Computed values

Crystal  Space group  Theory  Remark  Formation energy per atom [eV/atom]
triclinic Ag6BiS4SbSe4  P1, #1  r2SCAN meta-GGA  -  -0.13
monoclinic LaSn2Zn  P21/m, #11  optB88-vdW  doubtful: it includes the strain energy of another functional's geometry  -0.40
orthorhombic Cr3Ti3V2  Immm, #71  DFT (PBEsol)  -  0.03
tetragonal CuFeTi2  P4/mmm, #123  r²SCAN-L  -  -0.18